Calculated properties

When CdMg6S8Zn (#2) is calculated with MACE-MPA-0 (machine-learned potential), the Hill shear modulus is 40.13 GPa, the Young's modulus (Voigt–Reuss–Hill average) is 101.3 GPa, the highest Γ-point phonon frequency of the simulation cell is 305.6 cm⁻¹, the Mg3ZnS4–Mg3CdS4 mixing energy (C2/m endmembers as reference) is 3.698 meV per atom, the νH is 0.262 and the longitudinal sound velocity vl (polycrystalline) is 6.106 km s⁻¹.
We ran r²SCAN+D4 on Cd4SeTe3 (#186) (remark: doubtful: it includes the strain energy of another functional's geometry) and found that its formation energy per atom is -0.58 eV atom⁻¹.